DFT results

Q: What does r2SCAN+rVV10 give for Cs3 S3 Si1 (C2/m, #12)?
A: The average partial charge on cesium by Bader partitioning is 0.79 e, the average partial charge on silicon by Bader partitioning is 1.97 e and the average partial charge on sulfur by Bader partitioning is -1.45 e.

Q: What does DFT-r2SCAN give for Hf1 Ru2 Sb1 (P4/mmm, #123)?
A: The average partial charge on ruthenium by Bader partitioning is -0.87 e, the average partial charge on hafnium by Bader partitioning is 1.67 e and the average partial charge on antimony by Bader partitioning is 0.06 e.

Q: What does DFT-r2SCAN give for EuMgPd (Pnma)?
A: The average partial charge on europium by Bader partitioning is 1.17 e, the average partial charge on magnesium by Bader partitioning is 1.29 e and the average partial charge on palladium by Bader partitioning is -2.46 e.

Q: What does DFT-r2SCAN give for NiPt3Al2 (Cmmm)?
A: The average partial charge on nickel by Bader partitioning is 0.11 e, the average partial charge on platinum by Bader partitioning is -1.48 e and the average partial charge on aluminum by Bader partitioning is 2.16 e.